First-principles data

Ru4Rh5 in I4/mmm, tetragonal by DFT (r2SCAN) → a-axis length 8.047 Å, c 3.790 Å
Hf3AlCN in P-3m1, B substituting for C, 1 in 8 by DFT (r2SCAN) → a-axis length 3.245 Å, c 19.52 Å, mean dopant-site bond length (CN = 6) 2.305 Å, volumetric strain based on volume per atom 0.582 %
Ge4Si7C in R3, rhombohedral by DFT (r2SCAN) → a-axis length 6.491 Å, c 18.68 Å
KMnCO3F in P-6c2 by DFT (r2SCAN) (remark: not the ground state) → a-axis length 5.117 Å, c 8.436 Å